Computed values

HSE06 on r2SCAN geometries gives an O vacancy (charge +1; the missing O was bonded to 3 Ga; nearest metals Ga at 1.5 Å, Ga at 1.8 Å, Ga at 2.3 Å, Ga at 3.2 Å and Ga at 3.3 Å) in non-crystalline Ga₂O₃ (remark: not checked against measurements; a learned potential made the glass; this form is never the stable one in HSE06) a standard deviation of the whole ESR pattern from In, Ga and H hyperfine splittings of 54.8 mT, a standard deviation of the whole ESR pattern from In, Ga and H hyperfine splittings (without the nucleus that adds most) of 30.2 mT and a participation ratio of the spin (as a share of a cell of about 180 atoms) of 0.038.

HSE06 on r2SCAN geometries gives interstitial H (charge 0; as H on metal; nearest metals Zn at 1.6 Å, Zn at 1.7 Å, Zn at 2.8 Å, In at 2.9 Å and Zn at 3.4 Å) in a-InZnO (In:Zn = 1:3) (remark: not checked against measurements; a learned potential made the glass; the structure isn't a minimum in HSE06; this form is never the stable one in HSE06) a standard deviation of the whole ESR pattern from In, Ga and H hyperfine splittings of 11.1 mT, a standard deviation of the whole ESR pattern from In, Ga and H hyperfine splittings (without the nucleus that adds most) of 8.1 mT and a participation ratio of the spin (as a share of a cell of about 150 atoms) of 0.062.

HSE06 on r2SCAN geometries gives an O vacancy holding one H (charge 0; as H on metal; the missing O was bonded to 1 Ga and 2 Zn; nearest metals Zn at 1.9 Å, Ga at 1.9 Å, Zn at 2.2 Å, Ga at 2.8 Å and Zn at 2.9 Å) in non-crystalline InGaZnO₄ (remark: not checked against measurements; a learned potential made the glass; the structure isn't a minimum in HSE06; this form is never the stable one in HSE06) a standard deviation of the whole ESR pattern from In, Ga and H hyperfine splittings of 38.4 mT, a standard deviation of the whole ESR pattern from In, Ga and H hyperfine splittings (without the nucleus that adds most) of 8.6 mT and a participation ratio of the spin (as a share of a cell of about 170 atoms) of 0.042.

r2SCAN meta-GGA gives an O vacancy holding two H (charge +1; as H2; the missing O was bonded to 2 Ga and 2 Zn; nearest metals Ga at 1.9 Å, Zn at 2.4 Å, Zn at 3.0 Å, Zn at 3.0 Å and Ga at 3.1 Å) in a-GaZnO (Ga:Zn = 1:1) (remark: not checked against measurements; a learned potential made the glass; this form is never the stable one in HSE06) a standard deviation of the whole ESR pattern from In, Ga and H hyperfine splittings of 54.5 mT, a standard deviation of the whole ESR pattern from In, Ga and H hyperfine splittings (without the nucleus that adds most) of 12.1 mT and a participation ratio of the spin (as a share of a cell of about 160 atoms) of 0.048.

HSE06 on r2SCAN geometries predicts that an O vacancy (charge +1; the missing O was bonded to 3 Ga; nearest metals Ga at 1.6 Å, Ga at 2.7 Å, Ga at 2.8 Å, Ga at 3.1 Å and Ga at 3.4 Å) in a-GaZnO (Ga:Zn = 5:1) (remark: not checked against measurements; a learned potential made the glass; this form is never the stable one in HSE06) has a standard deviation of the whole ESR pattern from In, Ga and H hyperfine splittings of 162.5 mT, a standard deviation of the whole ESR pattern from In, Ga and H hyperfine splittings (without the nucleus that adds most) of 4.0 mT and a participation ratio of the spin (as a share of a cell of about 170 atoms) of 0.017.

LAK on r2SCAN geometries predicts that an O vacancy holding one H (charge 0; as H on metal; the missing O was bonded to 3 In and 1 Zn; nearest metals In at 1.9 Å, Ga at 1.9 Å, In at 2.5 Å, In at 3.0 Å and Zn at 3.0 Å) in amorphous In-Ga-Zn oxide (In:Ga:Zn = 4:1:1) (remark: not checked against measurements; a learned potential made the glass; the structure isn't a minimum in HSE06; it may ionize in a larger cell; this form is never the stable one in HSE06) has a standard deviation of the whole ESR pattern from In, Ga and H hyperfine splittings of 127.5 mT, a standard deviation of the whole ESR pattern from In, Ga and H hyperfine splittings (without the nucleus that adds most) of 47.6 mT and a participation ratio of the spin (as a share of a cell of about 170 atoms) of 0.052.

HSE06 on r2SCAN geometries predicts that an O vacancy (charge +1; the missing O was bonded to 1 In, 2 Ga and 1 Zn; nearest metals In at 1.8 Å, Ga at 2.1 Å, Zn at 2.1 Å, Ga at 2.2 Å and In at 3.8 Å) in amorphous In-Ga-Zn oxide (In:Ga:Zn = 3:1:2) (remark: not checked against measurements; a learned potential made the glass; it may ionize in a larger cell; this form is never the stable one in HSE06) has a standard deviation of the whole ESR pattern from In, Ga and H hyperfine splittings of 607.3 mT, a standard deviation of the whole ESR pattern from In, Ga and H hyperfine splittings (without the nucleus that adds most) of 24.2 mT and a participation ratio of the spin (as a share of a cell of about 170 atoms) of 0.029.

r2SCAN meta-GGA gives interstitial H (charge 0; as H on metal; nearest metals Zn at 1.7 Å, In at 2.3 Å, Zn at 2.4 Å, Zn at 2.6 Å and In at 3.2 Å) in a-InZnO (In:Zn = 2:1) (remark: not checked against measurements; a learned potential made the glass; the structure isn't a minimum in HSE06; this form is never the stable one in HSE06) a standard deviation of the whole ESR pattern from In, Ga and H hyperfine splittings of 20.0 mT, a standard deviation of the whole ESR pattern from In, Ga and H hyperfine splittings (without the nucleus that adds most) of 13.9 mT and a participation ratio of the spin (as a share of a cell of about 170 atoms) of 0.046.

HSE06 on r2SCAN geometries predicts that an O vacancy (charge +1) in amorphous mixed oxide of indium, gallium and zinc in the atomic proportions 4:2:3 (remark: not checked against measurements; a learned potential made the glass; such forms are almost never the stable ones; most sites may ionize in a larger cell) has a standard deviation of the whole ESR pattern from In, Ga and H hyperfine splittings (mean over 18 sites) of 223.6 mT, a standard deviation of the whole ESR pattern from In, Ga and H hyperfine splittings (lowest of 18 sites) of 52.5 mT, a standard deviation of the whole ESR pattern from In, Ga and H hyperfine splittings (highest of 18 sites) of 618.8 mT and a scatter (1σ) of the standard deviation of the whole ESR pattern from In, Ga and H hyperfine splittings (over 18 sites) of 151.5 mT.

r2SCAN meta-GGA gives interstitial H (charge 0; as H on metal; nearest metals Zn at 1.7 Å, Zn at 1.7 Å, Zn at 3.3 Å, Ga at 3.4 Å and In at 3.5 Å) in amorphous In-Ga-Zn oxide (In:Ga:Zn = 1:1:4) (remark: not checked against measurements; a learned potential made the glass; the structure isn't a minimum in HSE06; this form is never the stable one in HSE06) a standard deviation of the whole ESR pattern from In, Ga and H hyperfine splittings of 11.2 mT, a standard deviation of the whole ESR pattern from In, Ga and H hyperfine splittings (without the nucleus that adds most) of 8.1 mT and a participation ratio of the spin (as a share of a cell of about 160 atoms) of 0.083.

LAK on r2SCAN geometries predicts that an O vacancy (charge +1; the missing O was bonded to 1 In and 2 Zn; nearest metals Zn at 1.9 Å, In at 2.0 Å, Zn at 2.4 Å, Zn at 2.8 Å and In at 3.4 Å) in amorphous mixed oxide of indium, gallium and zinc in the atomic proportions 1:1:2 (remark: not checked against measurements; a learned potential made the glass; this form is never the stable one in HSE06) has a standard deviation of the whole ESR pattern from In, Ga and H hyperfine splittings of 275.5 mT, a standard deviation of the whole ESR pattern from In, Ga and H hyperfine splittings (without the nucleus that adds most) of 15.4 mT and a participation ratio of the spin (as a share of a cell of about 160 atoms) of 0.058.

LAK on r2SCAN geometries gives an O vacancy holding one H (charge 0; as H on metal; the missing O was bonded to 2 Ga and 1 Zn; nearest metals Ga at 1.8 Å, Ga at 1.9 Å, Zn at 2.6 Å, Ga at 3.5 Å and Zn at 3.6 Å) in amorphous mixed oxide of indium, gallium and zinc in the atomic proportions 1:3:2 (remark: not checked against measurements; a learned potential made the glass; this form is never the stable one in HSE06) a standard deviation of the whole ESR pattern from In, Ga and H hyperfine splittings of 47.9 mT, a standard deviation of the whole ESR pattern from In, Ga and H hyperfine splittings (without the nucleus that adds most) of 32.6 mT and a participation ratio of the spin (as a share of a cell of about 170 atoms) of 0.050.

r2SCAN meta-GGA predicts that interstitial H (charge 0; as H on metal; nearest metals Zn at 1.7 Å, Zn at 1.7 Å, Zn at 2.4 Å, Zn at 2.7 Å and Zn at 2.8 Å) in a-InZnO (In:Zn = 1:5) (remark: not checked against measurements; a learned potential made the glass; this form is never the stable one in HSE06) has a standard deviation of the whole ESR pattern from In, Ga and H hyperfine splittings of 9.8 mT, a standard deviation of the whole ESR pattern from In, Ga and H hyperfine splittings (without the nucleus that adds most) of 1.4 mT and a participation ratio of the spin (as a share of a cell of about 150 atoms) of 0.075.

LAK on r2SCAN geometries gives an O vacancy (charge +1; the missing O was bonded to 3 In; nearest metals In at 1.9 Å, In at 2.1 Å, In at 2.7 Å, Zn at 3.2 Å and In at 3.6 Å) in amorphous In-Ga-Zn oxide (In:Ga:Zn = 3:1:1) (remark: not checked against measurements; a learned potential made the glass; this form is never the stable one in HSE06) a standard deviation of the whole ESR pattern from In, Ga and H hyperfine splittings of 262.0 mT, a standard deviation of the whole ESR pattern from In, Ga and H hyperfine splittings (without the nucleus that adds most) of 156.6 mT and a participation ratio of the spin (as a share of a cell of about 170 atoms) of 0.053.

LAK on r2SCAN geometries predicts that an O vacancy (charge +1; the missing O was bonded to 3 In; nearest metals In at 2.0 Å, In at 2.1 Å, In at 2.5 Å, Ga at 3.4 Å and In at 3.4 Å) in a-InGaO (In:Ga = 1:1) (remark: not checked against measurements; a learned potential made the glass; this form is never the stable one in HSE06) has a standard deviation of the whole ESR pattern from In, Ga and H hyperfine splittings of 402.1 mT, a standard deviation of the whole ESR pattern from In, Ga and H hyperfine splittings (without the nucleus that adds most) of 46.3 mT and a participation ratio of the spin (as a share of a cell of about 180 atoms) of 0.037.

r2SCAN meta-GGA gives an O vacancy (charge +1; the missing O was bonded to 2 In and 1 Ga; nearest metals In at 1.8 Å, In at 2.1 Å, Ga at 2.3 Å, In at 3.0 Å and Ga at 3.4 Å) in amorphous mixed oxide of indium, gallium and zinc in the atomic proportions 3:2:1 (remark: not checked against measurements; a learned potential made the glass; it may ionize in a larger cell; this form is never the stable one in HSE06) a standard deviation of the whole ESR pattern from In, Ga and H hyperfine splittings of 451.8 mT, a standard deviation of the whole ESR pattern from In, Ga and H hyperfine splittings (without the nucleus that adds most) of 30.9 mT and a participation ratio of the spin (as a share of a cell of about 170 atoms) of 0.039.

LAK on r2SCAN geometries predicts that interstitial H (charge 0; as H on metal; nearest metals Zn at 1.7 Å, Zn at 2.8 Å, Ga at 3.2 Å, Ga at 3.3 Å and Ga at 3.4 Å) in a-GaZnO (Ga:Zn = 2:1) (remark: not checked against measurements; a learned potential made the glass; this form is never the stable one in HSE06) has a standard deviation of the whole ESR pattern from In, Ga and H hyperfine splittings of 17.0 mT, a standard deviation of the whole ESR pattern from In, Ga and H hyperfine splittings (without the nucleus that adds most) of 0.7 mT and a participation ratio of the spin (as a share of a cell of about 170 atoms) of 0.026.

r2SCAN meta-GGA gives an O vacancy (charge +1; the missing O was bonded to 1 In and 2 Ga; nearest metals Ga at 1.7 Å, In at 2.0 Å, Ga at 2.4 Å, Zn at 2.7 Å and Ga at 3.6 Å) in amorphous mixed oxide of indium, gallium and zinc in the atomic proportions 1:2:1 (remark: not checked against measurements; a learned potential made the glass; this form is never the stable one in HSE06) a standard deviation of the whole ESR pattern from In, Ga and H hyperfine splittings of 137.9 mT, a standard deviation of the whole ESR pattern from In, Ga and H hyperfine splittings (without the nucleus that adds most) of 60.7 mT and a participation ratio of the spin (as a share of a cell of about 170 atoms) of 0.051.

r2SCAN meta-GGA gives an O vacancy (charge +1; the missing O was bonded to 1 In and 3 Zn; nearest metals In at 2.2 Å, Zn at 2.4 Å, Zn at 2.5 Å, Zn at 2.6 Å and Zn at 3.3 Å) in amorphous In-Zn oxide (In:Zn = 1:2) (remark: not checked against measurements; a learned potential made the glass; the structure isn't a minimum in HSE06; it may ionize in a larger cell; this form is never the stable one in HSE06) a standard deviation of the whole ESR pattern from In, Ga and H hyperfine splittings of 367.7 mT, a standard deviation of the whole ESR pattern from In, Ga and H hyperfine splittings (without the nucleus that adds most) of 5.8 mT and a participation ratio of the spin (as a share of a cell of about 160 atoms) of 0.044.

LAK on r2SCAN geometries predicts that an O vacancy holding one H (charge 0; as H on metal; the missing O was bonded to 1 Ga and 2 Zn; nearest metals Ga at 1.8 Å, Zn at 1.9 Å, Zn at 2.1 Å, Zn at 3.0 Å and Ga at 3.4 Å) in a-GaZnO (Ga:Zn = 1:2) (remark: not checked against measurements; a learned potential made the glass; this form is never the stable one in HSE06) has a standard deviation of the whole ESR pattern from In, Ga and H hyperfine splittings of 1.8 mT, a standard deviation of the whole ESR pattern from In, Ga and H hyperfine splittings (without the nucleus that adds most) of 1.3 mT and a participation ratio of the spin (as a share of a cell of about 160 atoms) of 0.043.

HSE06 on r2SCAN geometries predicts that an O vacancy (charge +1; the missing O was bonded to 2 In and 3 Zn; nearest metals Zn at 1.9 Å, In at 2.2 Å, Zn at 2.4 Å, Zn at 2.6 Å and In at 2.6 Å) in a-InZnO (In:Zn = 1:1) (remark: not checked against measurements; a learned potential made the glass; it may ionize in a larger cell; this form is never the stable one in HSE06) has a standard deviation of the whole ESR pattern from In, Ga and H hyperfine splittings of 197.8 mT, a standard deviation of the whole ESR pattern from In, Ga and H hyperfine splittings (without the nucleus that adds most) of 15.8 mT and a participation ratio of the spin (as a share of a cell of about 160 atoms) of 0.068.

HSE06 on r2SCAN geometries predicts that an O vacancy (charge +1; the missing O was bonded to 2 In, 1 Ga and 1 Zn; nearest metals Zn at 1.9 Å, In at 2.2 Å, Ga at 2.4 Å, In at 2.6 Å and Zn at 3.1 Å) in amorphous In-Ga-Zn oxide (In:Ga:Zn = 2:1:2) (remark: not checked against measurements; a learned potential made the glass; it may ionize in a larger cell; this form is never the stable one in HSE06) has a standard deviation of the whole ESR pattern from In, Ga and H hyperfine splittings of 76.6 mT, a standard deviation of the whole ESR pattern from In, Ga and H hyperfine splittings (without the nucleus that adds most) of 41.3 mT and a participation ratio of the spin (as a share of a cell of about 160 atoms) of 0.073.

r2SCAN meta-GGA gives an O vacancy (charge +1; the missing O was bonded to 3 In; nearest metals In at 2.0 Å, In at 2.0 Å, In at 2.3 Å, Zn at 3.4 Å and Zn at 3.5 Å) in a-InZnO (In:Zn = 5:1) (remark: not checked against measurements; a learned potential made the glass; it may ionize in a larger cell; this form is never the stable one in HSE06) a standard deviation of the whole ESR pattern from In, Ga and H hyperfine splittings of 285.0 mT, a standard deviation of the whole ESR pattern from In, Ga and H hyperfine splittings (without the nucleus that adds most) of 58.3 mT and a participation ratio of the spin (as a share of a cell of about 170 atoms) of 0.075.

HSE06 on r2SCAN geometries predicts that an O vacancy holding one H (charge 0; as H on metal; the missing O was bonded to 3 In and 1 Zn; nearest metals In at 1.8 Å, Zn at 2.1 Å, In at 2.2 Å, In at 2.4 Å and Ga at 3.3 Å) in amorphous mixed oxide of indium, gallium and zinc in the atomic proportions 2:1:1 (remark: not checked against measurements; a learned potential made the glass; it may ionize in a larger cell; this form is never the stable one in HSE06) has a standard deviation of the whole ESR pattern from In, Ga and H hyperfine splittings of 271.2 mT, a standard deviation of the whole ESR pattern from In, Ga and H hyperfine splittings (without the nucleus that adds most) of 175.8 mT and a participation ratio of the spin (as a share of a cell of about 170 atoms) of 0.049.